compound	symmetry	system	method	remark	result
α-quartz SiO$_{2}$	No. 154	pair made of a tin-for-silicon substitution and an oxygen vacancy, spin-polarized, total moment 1 μB at charge state +1 and 0 μB at charge state 0	r²SCAN	one charge is never the lowest (negative U); one vibration describes it poorly; from an extrapolated curve; such values missed their lab check	Huang-Rhys parameter for charge state +1, from the relaxed geometry of charge state 0 30
diamond cubic Si	No. 227	interstitial germanium, μ$_{tot}$(q = +1) = 1 μB, μ$_{tot}$(q = 0) = 0 μB, q = +1 in a metastable atomic configuration	r²SCAN	one charge is never the lowest (negative U); one vibration describes it poorly; such values missed their lab check	Huang-Rhys parameter for charge state +1, from the relaxed geometry of charge state 0 24; ħΩ (charge +1, +1/0 configuration coordinate) 10 meV; Huang-Rhys parameter for charge state 0, from the relaxed geometry of charge state +1 23; ħΩ (charge 0, +1/0 configuration coordinate) 14 meV; spectral width of the emission at T = 0 K (e⁻ capture, initial q = +1) 0.11 eV
monoclinic InGaZnO$_{4}$	No. 10	phosphorus-for-oxygen substitution, ordered-cation cell, O site, neighbours 3 In + 1 Zn, d$_{avg}$ = 2.12 Å, M = 0 μB (q = +7), M = 1 μB (q = +6), metastable at q = +7	r²SCAN	it has rearranged away from the named sites; one charge is never the lowest (negative U); an unsure charge correction; one vibration describes it poorly; one charge would lose its carrier to a band; from an extrapolated curve; such values missed their lab check	Huang-Rhys parameter for charge state +6, from the relaxed geometry of charge state +7 89
beta-Ga$_{2}$O$_{3}$	No. 12	nitrogen-for-oxygen substitution, O site in a shell of 3 Ga, mean radius 1.87 Å, charge states +1 and 0 with net moments of 0 μB and 1 μB respectively	HISS	a lower electronic state was found; one vibration describes it poorly; such values missed their lab check	Huang-Rhys parameter for charge state +1, from the relaxed geometry of charge state 0 31; ħΩ (charge +1, +1/0 configuration coordinate) 86 meV; ħΩ (charge 0, +1/0 configuration coordinate) 36 meV
wurtzite ZnO	P63mc	Rh on Zn's site, net spin 2 μB at charge +1 and 3 μB at charge 0	HISS	a lower electronic state was found; one vibration describes it poorly; such values missed their lab check	Huang-Rhys parameter for charge state +1, from the relaxed geometry of charge state 0 34; ħΩ (charge +1, +1/0 configuration coordinate) 40 meV; Huang-Rhys parameter for charge state 0, from the relaxed geometry of charge state +1 57; ħΩ (charge 0, +1/0 configuration coordinate) 40 meV
monoclinic HfO$_{2}$	No. 14	ruthenium-for-hafnium substitution, spin-polarized, total moment 0 μB at charge state -2 and 1 μB at charge state -3	HISS	a lower electronic state was found; one charge is never the lowest (negative U); one vibration describes it poorly; such values missed their lab check	Huang-Rhys parameter for charge state -2, from the relaxed geometry of charge state -3 93; ħΩ (charge -2, -2/-3 configuration coordinate) 28 meV; ħΩ (charge -3, -2/-3 configuration coordinate) 21 meV
beta-Si$_{3}$N$_{4}$	-	interstitial oxygen, spin-polarized, total moment 1 μB at charge state -1 and 0 μB at charge state -2	HSE	one charge is never the lowest (negative U); one vibration describes it poorly; such values missed their lab check	Huang-Rhys parameter for charge state -1, from the relaxed geometry of charge state -2 30; ħΩ (charge -1, -1/-2 configuration coordinate) 38 meV; Huang-Rhys parameter for charge state -2, from the relaxed geometry of charge state -1 48; ħΩ (charge -2, -1/-2 configuration coordinate) 42 meV; spectral width of the emission at T = 0 K (e⁻ capture, initial q = -1) 0.48 eV
4H-SiC	-	interstitial boron, μ$_{tot}$(q = +3) = 0 μB, μ$_{tot}$(q = +2) = 1 μB, q = +2 in a metastable atomic configuration	DD-r²SCAN	one vibration describes it poorly; such values missed their lab check	Huang-Rhys parameter for charge state +3, from the relaxed geometry of charge state +2 16; ħΩ (charge +3, +3/+2 configuration coordinate) 58 meV; ħΩ (charge +2, +3/+2 configuration coordinate) 53 meV; PL band width W(0 K) for hole capture by the +2 state 0.40 eV
monoclinic ordered Hf$_{0.5}$Zr$_{0.5}$O$_{2}$	No. 7	zirconium vacancy, μ$_{tot}$(q = -2) = 0 μB, μ$_{tot}$(q = -3) = 1 μB, q = -3 in a metastable atomic configuration	HSE	a lower electronic state was found; one charge is never the lowest (negative U); one vibration describes it poorly; from an extrapolated curve; such values missed their lab check	Huang-Rhys parameter for charge state -3, from the relaxed geometry of charge state -2 90
sapphire (Al$_{2}$O$_{3}$)	-	osmium-for-aluminum substitution, spin-polarized, total moment 1 μB at charge state -2 and 0 μB at charge state -3	HSE	one charge is never the lowest (negative U); one vibration describes it poorly; from an extrapolated curve; such values missed their lab check	Huang-Rhys parameter for charge state -3, from the relaxed geometry of charge state -2 55
orthorhombic Si$_{2}$N$_{2}$O	No. 36	nitrogen vacancy, spin-polarized, total moment 0 μB at charge state +3 and 1 μB at charge state +2	HISS	the same atoms are lower as another defect; one charge is never the lowest (negative U); one vibration describes it poorly; such values missed their lab check	Huang-Rhys parameter for charge state +3, from the relaxed geometry of charge state +2 51; ħΩ (charge +3, +3/+2 configuration coordinate) 42 meV; Huang-Rhys parameter for charge state +2, from the relaxed geometry of charge state +3 72; ħΩ (charge +2, +3/+2 configuration coordinate) 38 meV; spectral width of the emission at T = 0 K (e⁻ capture, initial q = +3) 0.53 eV
monoclinic ZrO$_{2}$	No. 14	chromium-for-zirconium substitution, spin-polarized, total moment 3 μB at charge state -1 and 4 μB at charge state -2	r²SCAN	one vibration describes it poorly; from an extrapolated curve; such values missed their lab check	Huang-Rhys parameter for charge state -2, from the relaxed geometry of charge state -1 32
zinc-blende GaAs	-	pair made of a silicon-for-gallium substitution and an arsenic vacancy, μ$_{tot}$(q = +2) = 0 μB, μ$_{tot}$(q = +1) = 1 μB, q = +2 in a metastable atomic configuration	r²SCAN	one charge is never the lowest (negative U); the pair isn't bound at some charges; one vibration describes it poorly; such values missed their lab check	Huang-Rhys parameter for charge state +2, from the relaxed geometry of charge state +1 70; ħΩ (charge +2, +2/+1 configuration coordinate) 10 meV; Huang-Rhys parameter for charge state +1, from the relaxed geometry of charge state +2 35; ħΩ (charge +1, +2/+1 configuration coordinate) 10 meV; spectral width of the emission at T = 0 K (e⁻ capture, initial q = +2) 0.09 eV
hexagonal La$_{2}$O$_{3}$	No. 164	zinc-for-lanthanum substitution, spin-polarized, total moment 0 μB at charge state -1 and 1 μB at charge state -2	HISS	one charge is never the lowest (negative U); one vibration describes it poorly; from an extrapolated curve; such values missed their lab check	Huang-Rhys parameter for charge state -2, from the relaxed geometry of charge state -1 63
wurtzite GaN	P63mc	interstitial Rh, net spin 2 μB at charge +1 and 1 μB at charge 0	r²SCAN	one vibration describes it poorly; such values missed their lab check	Huang-Rhys parameter for charge state +1, from the relaxed geometry of charge state 0 27; ħΩ (charge +1, +1/0 configuration coordinate) 21 meV; ħΩ (charge 0, +1/0 configuration coordinate) 19 meV; PL band width W(0 K) for hole capture by the 0 state 0.29 eV
hafnon (HfSiO$_{4}$)	-	hafnium vacancy, spin-polarized, total moment 0 μB at charge state -2 and 1 μB at charge state -3	DD-r²SCAN	a lower electronic state was found; one charge is never the lowest (negative U); one vibration describes it poorly; such values missed their lab check	Huang-Rhys parameter for charge state -2, from the relaxed geometry of charge state -3 31; ħΩ (charge -2, -2/-3 configuration coordinate) 97 meV; Huang-Rhys parameter for charge state -3, from the relaxed geometry of charge state -2 150; ħΩ (charge -3, -2/-3 configuration coordinate) 34 meV